CdZnTe₂ (Cm), interstitial cadmium
functional: r²SCAN+rVV10 with HSE06 band edges
transition level ε(+2/+1) measured from the VBM: 0.72 eV
transition level ε(+2/+1) measured down from the CBM: 1.12 eV
transition level ε(+1/0) measured from the VBM: 1.00 eV
transition level ε(+1/0) measured down from the CBM: 0.84 eV

Cu₂O, Naᵢ migration, cuprite, singly positive
functional: HSE06
remark: this method missed its lab check
activation energy for 3D migration: 0.18 eV

WO(P₂O₇) (C2/m), carbon replacing oxygen, site 8j at 0.11 0.26 0.11
functional: r²SCAN+rVV10 with HSE06 band edges
remark: further charges may be stable
number of unpaired spins in charge state +4: 0.00
number of unpaired spins in charge state +2: 0.00
number of unpaired spins in charge state +1: 1
number of unpaired spins in charge state 0: 0.00
number of unpaired spins in charge state -1: 1

Ba₄AgAuO₆ (Cmcm), excess electron self-trapped as a small polaron
functional: r2SCAN
self-trapping energy: 0.78 eV
trap level below the conduction band edge: 1.73 eV
energy cost of the lattice distortion: 0.95 eV
hopping barrier: 0.40 eV

InTaS₂ (101̄2) (P6̄m2), outermost layer a half-occupied layer of S, subsurface TaS
functional: r2SCAN
WF: 4.72 eV

Ca₃SbBO₃ (P6₃/mmc), nitrogen replacing oxygen, in the growth that favours it most
functional: r²SCAN with HSE06 band edges
remark: further charges may be stable
E_form (E_F at midgap): 0.84 eV

InP₁₋ₓAsₓ (x = 0.244) (F4̄3m), randomly substituted solid solution
functional: r²SCAN+rVV10
enthalpy of mixing: 2.9 meV atom⁻¹
alloy interaction parameter: 0.031 eV per shared site
mass per unit volume: 4.98 g/cc
unit-cell volume increase over the Vegard value: -0.1 %

TaₓTi₁₋ₓB₂ (x = 0.5) (P6/mmm), randomly substituted solid solution
functional: r2SCAN
enthalpy of mixing: -36.3 meV atom⁻¹
alloy interaction parameter: -0.436 eV per shared site
net spin magnetic moment per atom: 0.00 μ_B/atom
mass per unit volume: 8.54 g/cc
unit-cell volume increase over the Vegard value: 0.0 %

Y2TeSe2 (Immm), N on Se's site, in the growth that favours it most
functional: r²SCAN+rVV10 with HSE06 band edges
remark: further charges may be stable
E_form (E_F at midgap): 1.12 eV

SrV3O7 (Pmmn), (001) surface, ending in Sr over 2 O, O and 2 V, from the bulk band edges
functional: r²SCAN+U
valence band maximum below the vacuum level: 3.20 eV

CaGa2O4 (Pna21), Ga on Ca's site, site 4a at 0.18 0.49 0.05, in the growth that favours it most
functional: r²SCAN with HSE06 band edges
formation energy at the VBM for charge state +1: -2.22 eV
formation energy at the VBM for charge state -1: 6.43 eV

Ba₂V₃O₉ (P2₁)
functional: r²SCAN+U
E_above_hull: 0.0 meV atom⁻¹
mass per unit volume: 4.54 g/cc

HT-clinoenstatite MgSiO₃, hydrogen interstitial
functional: r²SCAN with HSE06 band edges
transition level ε(+1/-1) measured from the VBM: 4.54 eV
transition level ε(+1/-1) measured down from the CBM: 2.05 eV

HoCrB₄ (010) (Pbam), outermost layer 2 B, subsurface Ho
functional: r2SCAN
outward relaxation of surface B atoms relative to the slab center: -0.12 angstrom

spinel Sn₃N₄, tin-site vacancy, site 16d at 0.5 0.5 0.5
functional: r²SCAN with HSE06 band edges
remark: further charges may be stable
transition level ε(+4/+3) measured from the VBM: 0.49 eV
transition level ε(+4/+3) measured down from the CBM: 1.15 eV
transition level ε(+3/+2) measured from the VBM: 0.62 eV
transition level ε(+3/+2) measured down from the CBM: 1.01 eV
transition level ε(+2/0) measured from the VBM: 1.49 eV
transition level ε(+2/0) measured down from the CBM: 0.15 eV

Ba₂NiF₆ (001) (I4/mmm), outermost layer F, subsurface Ba, from the bulk band edges
functional: r²SCAN+U
electron affinity (EA): 1.69 eV